DFT results

According to HSE06 hybrid DFT, Cd5Sn3Se8 (space group R-3m, #166) has a DOS within ~0.4 eV of EF of 0.120 states/eV per atom.
At the DFT (PBEsol) level, Sr2ZnO3 (space group Imm2, #44) (remark: without LO-TO splitting) shows a maximum zone-center phonon frequency (no LO-TO splitting) of 522 cm-1.
At the r2SCAN meta-GGA level, Ba2AuCu (space group R3m, #160) (uniaxial [1-100] strain of -2.4%) shows a DOS within ~0.2 eV of EF of 0.659 states/eV per atom, an average Fermi velocity of 3.532 10⁵ m/s, an E_strain of 2.606 meV per atom and a uniaxial normal stress (compression negative) of -0.854 GPa.
At the DFT (PBEsol) level, Pb5C4Ge (space group I-4m2, #119) (biaxially strained by +1% in the (001) plane) shows a volume of 21 Å³/atom.
According to r2SCAN meta-GGA, Rb2KIrCl6 (space group I4/m, #87) (remark: without LO-TO splitting) has a maximum zone-center phonon frequency (no LO-TO splitting) of 334 cm-1.
According to BEEF-vdW, Na5LiCl3Br3 (space group P1, #1) (remark: doubtful: it includes the strain energy of another functional's geometry) has a ΔEf of -1.8 eV per atom.
According to DFT-LDA, NaLiSn2Br6 (space group R3, #146) (remark: doubtful: it includes the strain energy of another functional's geometry) has a ΔEf of -1.3 eV per atom.
According to r2SCAN meta-GGA, TaWV4 (space group Cmmm, #65) (remark: without LO-TO splitting) has a maximum zone-center phonon frequency (no LO-TO splitting) of 252 cm-1.